At the PBEsol level, monoclinic ordered In<sub>0.5</sub>Al<sub>1.5</sub>O<sub>3</sub> (Cm) shows a calculated smallest direct gap of 2.427 eV. According to RPBE, orthorhombic Sn<sub>3</sub>GeSi<sub>2</sub> (Imm2) has a volume of 29.3 Å³/atom. According to optB88-vdW, Ga2PSb (P-4m2) (on the lattice of Ga2AsSb) has a shear modulus (Hill average) of 32.63 GPa, a Young's modulus (Hill average) of 77.54 GPa, an elastic constant C11 of 86.13 GPa, an elastic constant C12 of 10.63 GPa, an elastic constant C13 of 26.02 GPa and an elastic constant C33 of 75.36 GPa. At the PBE level, a sheet of BiSb5Se9 shows a mean distance to the nearest neighbour of 2.851 Å, a height between the outermost atoms of 6.964 Å, a lattice constant a of 4.082 Å, a lattice constant b of 21.24 Å and a mean distance from the Se site to its first shell of neighbours of 2.929 Å. According to MACE-MPA-0 (machine-learned potential), orthorhombic TeSeMoO<sub>9</sub> (Amm2) has a volume of 13.6 Å³/atom. According to PBEsol, monoclinic ordered Mg<sub>0.5</sub>Zn<sub>0.5</sub>O (Cm) (-0.5% (010) biaxial strain) has a longest distance from Zn to its first shell of neighbours of 1.996 Å and a strain normal to the (010) plane of 0.545 %. At the r2SCAN level, monoclinic ordered Hf<sub>0.5</sub>Ti<sub>0.5</sub>VSi<sub>4</sub> (Cm) (+0.5% (001) biaxial strain) shows a lattice constant a of 13.63 Å, a lattice constant b of 3.524 Å, a lattice constant c of 7.070 Å, a density of 5.407 g/cm³, a mean distance to the nearest neighbour of 2.474 Å and a shortest distance from Si to its first shell of neighbours of 2.364 Å. At the optB86b-vdW level, orthorhombic Ba<sub>2</sub>SeI<sub>2</sub> (Ibam) (remark: doubtful) shows an electron effective mass of 0.62 m_e. At the GLLB-SC level, orthorhombic ordered Hf<sub>0.25</sub>Ti<sub>0.75</sub>O<sub>2</sub> (C222) shows a calculated smallest direct gap of 4.559 eV. According to PBE+D3(BJ), trigonal ordered Ta<sub>0.5</sub>Nb<sub>0.5</sub>S<sub>2</sub> (P-3m1) has a volume of 18.4 Å³/atom. According to HSE06@PBE, Ge3Si13 (Cm) (-1.6% biaxial strain in the (001) plane) has a calculated smallest direct gap of 1.550 eV. At the PBEsol level, wurtzite ZnSe (P6<sub>3</sub>mc) ((0001) plane strained biaxially by +3%, remaining dimensions unchanged) shows an energy relative to the unstrained cell of 17.28 meV/atom and a mean in-plane stress, positive in tension of 4.031 GPa.